CHC(O)CCHCO on Ir(100) was studied in r2SCAN+rVV10//rev-vdW-DF2 (remark: the same calculation in rev-vdW-DF2 missed its lab check), where its formation energy w.r.t. CH4(g) + H2O(g) + H2(g) equals 5.84 eV.
Within rev-vdW-DF2, WO2Cl2 adsorbed on the H-precovered (7.2 nm⁻²), Si-terminated (112) surface of tetragonal WSi2 (1.24 nm² surface supercell) (remark: this method missed its lab check on clean surfaces; the layer rearranges into a higher form than its reference, and a lower one may exist; it may split as it lands) is found to have a change in adsorption energy relative to the clean surface (positive = weaker binding) of 0.24 eV.
Within HSE06-D3(BJ)//r2SCAN+rVV10, the ligand transfer F* + SiCl2(CH3)2 → Cl* + SiFCl(CH3)2, which hands Cl to a top Pb atom (originally bonded to 7 F) on (111) face of β-PbF2 (surface unit cell of 1.35 nm²) (remark: r2SCAN+rVV10 missed its lab check on barriers; a barrierless path may exist; a lower path may exist; a more strongly bound state lies off this path) is found to have an overall barrier including desorption (largest rise from any state to a later one) of 0.26 eV.
The reaction SH* → S* + H* (decomposition of an adsorbed fragment; the group's H moves to a surface P atom that is three or more bonds from its site, and its S atom bonds to a surface In atom that is two bonds from its site) at two bonded surface atoms (In-SH and P-H) on otherwise clean InP(110) surface (surface cell area 1.47 nm²) was studied in HSE06-D3(BJ)//r2SCAN+rVV10 (remark: not checked against measurements), where its reaction energy ΔE equals 0.52 eV and its ΔE_rxn, product at the best site found equals 0.43 eV.
the reaction CH3OH* → CH3* + OH* on Mo(321) precovered with 10.8 F per nm² (1.11 nm² cell) was studied in RPBE//rev-vdW-DF2 (remark: a structure isn't fully relaxed; the reactant is unbound in this method, so this means little), where its transition-state energy relative to the adsorbed reactant equals 1.12 eV.
Within r2SCAN on HSE06 geometries, a F–La defect pair (F_O–La_Hf) in hafnon (hafnium(IV) silicate) (charge -1, spin 1/2, about Cs symmetry, nucleus: Si with 3 O at 1.64 to 1.65 Å and 1 F at 1.85 Å, with the most spin) (remark: this charge is never the stable one) is found to have a net unpaired spin inside the atomic Voronoi polyhedron of 0.404 electrons.
Co on Ti's site in anatase TiO2 [I41/amd] (charge +1, spin 1, about Cs symmetry, nucleus: O with 1 Co at 1.77 Å and 2 Ti at 2.01 Å, 1.77 Å from the atom with the most spin) was studied in DFT-HSE06 (remark: a lower, rearranged state exists), where its principal component of A(¹⁷O) with the smallest absolute value equals 4.76 MHz, its ¹⁷O principal hyperfine coupling constant (middle by magnitude) equals 11.1 MHz, its ¹⁷O HFC principal value Aii (greatest in magnitude) equals -36.0 MHz and its core-polarisation term of the isotropic ¹⁷O HFCC equals 9.16 MHz.
Within rev-vdW-DF2, *CH3N(CH2)CH2 → *CH3N(CH)CH2 + *H on NiAl(100) (Al-terminated) (remark: this method missed its lab check) is found to have a transition-state energy relative to the adsorbed reactant of 1.20 eV.